At the transition-state theory on rev-vdW-DF2//r²SCAN+rVV10 level, the reaction Mo(cht)(CO)3 → Mo(cht)(CO)3* (between the inhibitors; Mo(cht)(CO)3 = tricarbonyl(cycloheptatriene)molybdenum) at a full inhibitor layer of bis(dimethylamino)dimethylsilane (bound by SiMe2(NMe2)2 → SiC6H17N2* + ½ H2; 2.0 per nm²) on bare Mo(110) (1.54 nm² cell, gas at 10 Pa) (remark: not checked against measurements; from a constrained structure, not a true saddle; the inhibitors move aside, over an unknown barrier; the top may be a constrained point on the way into the layer; with estimated vibrations) shows a log10 of the forward rate constant from the adsorbed state (s⁻¹) at 250 °C of 0.5.
According to transition-state theory on rev-vdW-DF2//r²SCAN+rVV10, the reaction MoO2Br2 → MoO2Br* + Br* at a full inhibitor layer of bis(dimethylamino)dimethylsilane (bound by SiMe2(NMe2)2 → SiC4H12N* + C2H6N*; 1.3 per nm²) on bare W(110) slab (1.48 nm² slab cell, gas phase at 10 Pa) (remark: not checked against measurements; a lower path may exist; from a constrained structure, not a true saddle; the inhibitors move aside, over an unknown barrier; the top may be a constrained point on the way into the layer; with estimated vibrations) has a log10 of the forward rate constant from the adsorbed state (s⁻¹) at 400 °C of 9.1.
At the transition-state theory on optB88-vdW//r²SCAN+rVV10 level, the reaction GeCl4 → GeCl3* + Cl* on amorphous HfO2 with 6.7 OH/nm² (1.19 nm² slab cell, gas phase at 10 Pa) (remark: r2SCAN+rVV10 missed its lab check on sticking probabilities; a higher saddle may lie on the way; a lower path may exist; one patch of a glass that a learned potential made; with estimated vibrations) shows a log10 of the forward rate constant from the adsorbed state (s⁻¹) at 250 °C of 6.9.
According to transition-state theory on optB88-vdW//r²SCAN+rVV10, the reaction Hf(NMe2)4 → Hf(NMe2)3* + NMe2* (Hf(NMe2)4 = tetrakis(dimethylamido)hafnium) at a full inhibitor layer of 1-hexene (bound by BuCHCH2 → C6H11* + ½ H2; 4.4 per nm²), less one molecule per cell, on bare Ru(0001) (1.57 nm² cell, gas at 10 Pa) (remark: not checked against measurements; a structure isn't fully relaxed; from a constrained structure, not a true saddle; the inhibitors move aside, over an unknown barrier; with estimated vibrations) has a log10 of the forward rate constant from the adsorbed state (s⁻¹) at 250 °C of -18.4.
According to transition-state theory on HSE06-D3(BJ)//r²SCAN+rVV10, the reaction O-H* + RuO4 → O-RuO3(OH)* at a full inhibitor layer of (dimethylamino)dimethyl(octyl)silane (bound by SiMe2(nOct)(NMe2) + H* → SiC10H23* + C2H7N; 2.8 per nm²) on amorphous SiO2 with 4.1 OH per nm² (1.45 nm² cell, gas at 10 Pa) (remark: not checked against measurements; an unconfirmed saddle; one patch of a glass that a learned potential made; the slab has a lower form; with estimated vibrations) has a log10 of the forward rate constant from the adsorbed state (s⁻¹) at 250 °C of -8.1.
According to transition-state theory on r²SCAN+rVV10, the reaction Ru(EtCp)2 → C14H17Ru* + H* (by C-H scission; Ru(EtCp)2 = bis(ethylcyclopentadienyl)ruthenium) at a full inhibitor layer of butylphosphonic acid (bound by BuPO3H2 → PC4H10O3* + ½ H2; 5.4 per nm²), less one molecule per cell, on bare Cu(111) (1.48 nm² cell, gas at 10 Pa) (remark: not checked against measurements; an unconfirmed saddle; the inhibitors move aside, over an unknown barrier; the reference layer relaxed to a lower form; with estimated vibrations) has a log10 of the forward rate constant from the adsorbed state (s⁻¹) at 250 °C of -10.5.
At the transition-state theory on HSE06-D3(BJ)//r²SCAN+rVV10 level, the reaction WOCl4 → WOCl3* + Cl* at a full inhibitor layer of aniline (bound by aniline + OH* → C6H6N* + H2O; 4.5 per nm²) on amorphous Al2O3 with 7.2 OH per nm² (1.11 nm² cell, gas at 10 Pa) (remark: not checked against measurements; from a constrained structure, not a true saddle; its electronic state is in doubt; one patch of a glass that a learned potential made; the slab has a lower form; with estimated vibrations) shows a log10 of the forward rate constant from the adsorbed state (s⁻¹) at 400 °C of -19.5.
At the transition-state theory on r²SCAN+rVV10 level, the reaction Ru(tmm)(CO)3 → C7H5O3Ru* + H* (by C-H scission; Ru(tmm)(CO)3 = tricarbonyl(trimethylenemethane)ruthenium) at a full inhibitor layer of trimethoxy(propyl)silane (bound by Si(nPr)(OMe)3 → SiC6H15O3* + ½ H2; 1.4 per nm²) on bare Co(0001) slab (1.47 nm² slab cell, gas phase at 10 Pa) (remark: not checked against measurements; from a constrained structure, not a true saddle; the inhibitors move aside, over an unknown barrier; the rate leaves out the wait in a deeper state, so may be far too fast; the top may be a constrained point on the way into the layer; with estimated vibrations) shows a log10 of the forward rate constant from the adsorbed state (s⁻¹) at 250 °C of 9.5.
According to transition-state theory on rev-vdW-DF2//r²SCAN+rVV10, the reaction Si-H* + Ge2H6 → Si-GeH2(GeH3)* + H2 on Si(110):H with one Si–H bond per top-layer atom (1.25 nm² slab cell, gas phase at 10 Pa) (remark: this method missed its lab check on sticking probabilities; a lower path may exist; with estimated vibrations) has a log10 of the forward rate constant from the adsorbed state (s⁻¹) at 250 °C of -10.1.
According to transition-state theory on optB88-vdW//r²SCAN+rVV10, the reaction Mo(NtBu)2(NMe2)* + H2 → MoH(NtBu)(NHtBu)(NMe2)* on amorphous Ta2O5 (4.7 OH per nm²) with Mo(NtBu)2(NMe2)2 chemisorbed at a surface O-H site as O-Mo(NtBu)2(NMe2)* after loss of one dimethylamine molecule (1.27 nm² slab cell, gas phase at 10 Pa) (remark: not checked against measurements; one patch of a glass that a learned potential made; the reference surface relaxed to a lower form; the slab has a lower form; with estimated vibrations) has a log10 of the forward rate constant from the adsorbed state (s⁻¹) at 250 °C of -4.2.
At the transition-state theory on rev-vdW-DF2//r²SCAN+rVV10 level, the reaction [C4H9S]* + Ru(EtCp)2 → EtCp* + [C4H9S]Ru(EtCp) (Ru(EtCp)2 = bis(ethylcyclopentadienyl)ruthenium) at a full inhibitor layer of butanethiol (bound by BuSH → C4H9S* + ½ H2; 6.5 per nm²) on clean (110)-oriented NiAl surface (0.92 nm² slab cell, gas phase at 10 Pa) (remark: not checked against measurements; a surface atom is drawn up, over an unknown barrier; an inhibitor lifts off the surface, over an unknown barrier; crowded by its periodic images; from a constrained structure, not a true saddle; with estimated vibrations) shows a log10 of the forward rate constant from the adsorbed state (s⁻¹) at 250 °C of -30.1.
According to transition-state theory on rev-vdW-DF2//r²SCAN+rVV10, the reaction Mo(cht)(CO)3 → Mo(cht)(CO)2* + CO* (Mo(cht)(CO)3 = tricarbonyl(cycloheptatriene)molybdenum) at a full inhibitor layer of aniline (bound by aniline → C6H6N* + ½ H2; 4.5 per nm²) on bare TiN(100) (1.78 nm² cell, gas at 10 Pa) (remark: not checked against measurements; from a constrained structure, not a true saddle; the inhibitors move aside, over an unknown barrier; with estimated vibrations) has a log10 of the forward rate constant from the adsorbed state (s⁻¹) at 250 °C of -37.2.